Ti2Pd2Cu2InGa (No. 115) by r2SCAN meta-GGA -> EFG tensor eigenvalue V_zz for Pd 2.23 ×10²¹ V/m², EFG asymmetry (Pd) 0.65, magnitude of e²qQ/h at the Pd site 35.6 MHz, highest ν_NQR(Pd) 9.98 MHz, EFG tensor eigenvalue V_zz for Cu -0.66 ×10²¹ V/m², EFG asymmetry (Cu) 0.80
YMgPd4 (No. 216) by r2SCAN meta-GGA -> EFG tensor eigenvalue V_zz for Y 0.00 ×10²¹ V/m², EFG tensor eigenvalue V_zz for Mg 0.00 ×10²¹ V/m², EFG tensor eigenvalue V_zz for Pd -8.16 ×10²¹ V/m², EFG asymmetry (Pd) 0.00, magnitude of e²qQ/h at the Pd site 130 MHz, highest ν_NQR(Pd) 39.0 MHz
Sr2Cu6Al3 (No. 167) by r2SCAN meta-GGA -> EFG tensor eigenvalue V_zz for Sr 3.53 ×10²¹ V/m², EFG asymmetry (Sr) 0.00, magnitude of e²qQ/h at the Sr site 26.0 MHz, highest ν_NQR(Sr) 4.34 MHz, EFG tensor eigenvalue V_zz for Cu 4.13 ×10²¹ V/m², EFG asymmetry (Cu) 0.60
BaY4Zn5 (No. 123) by r2SCAN meta-GGA -> EFG tensor eigenvalue V_zz for Ba -17.0 ×10²¹ V/m², EFG asymmetry (Ba) 0.00, magnitude of e²qQ/h at the Ba site 97.2 MHz, highest ν_NQR(Ba) 48.6 MHz
Fr2SbI5 (No. 107) by r2SCAN+rVV10 -> EFG tensor eigenvalue V_zz for Fr 4.86 ×10²¹ V/m², EFG asymmetry (Fr) 0.59, EFG tensor eigenvalue V_zz for Sb -9.37 ×10²¹ V/m², EFG asymmetry (Sb) 0.00, magnitude of e²qQ/h at the Sb site 123 MHz, highest ν_NQR(Sb) 36.9 MHz
SrCaAl4 (No. 216) by r2SCAN meta-GGA -> EFG tensor eigenvalue V_zz for Sr 0.00 ×10²¹ V/m², EFG tensor eigenvalue V_zz for Ca 0.00 ×10²¹ V/m², EFG tensor eigenvalue V_zz for Al 0.87 ×10²¹ V/m², EFG asymmetry (Al) 0.00, magnitude of e²qQ/h at the Al site 3.09 MHz, highest ν_NQR(Al) 0.928 MHz
ZrPd12Al3 (No. 123) by r2SCAN meta-GGA -> EFG tensor eigenvalue V_zz for Zr -0.12 ×10²¹ V/m², EFG asymmetry (Zr) 0.00, magnitude of e²qQ/h at the Zr site 0.492 MHz, highest ν_NQR(Zr) 0.147 MHz
Sn2TeI2 (No. 166) by r2SCAN+rVV10 -> EFG tensor eigenvalue V_zz for Sn 0.71 ×10²¹ V/m², EFG asymmetry (Sn) 0.00, EFG tensor eigenvalue V_zz for Te 1.64 ×10²¹ V/m², EFG asymmetry (Te) 0.00, EFG tensor eigenvalue V_zz for I 1.46 ×10²¹ V/m², EFG asymmetry (I) 0.00